Computed values

Within PBEsol ΔSCF on r2SCAN+rVV10 geometries, a C atom (in C2H6NSn; bonded to 3 H and N; one of 2 alike) of the adsorbed product of the step O-H* + (O)2Sn(NMe2)2* → (O)3Sn(NMe2)* + HNMe2 (earlier: Sn(NMe2)4 binds at O-H and loses NMe2 as HNMe2, then the grafted group loses NMe2 as HNMe2 to another O-H) on amorphous SiO2 with 4.1 OH per nm² (coverage 0.69 per nm²) (remark: not checked against measurements; one small patch, and a learned potential made the glass; the surface is metastable, as it has a lower form; the product may have lower forms) is found to have a core-level C 1s binding-energy shift (relative to C bonded to 3 H and N in gaseous Sn(NMe2)4) of 0.33 eV.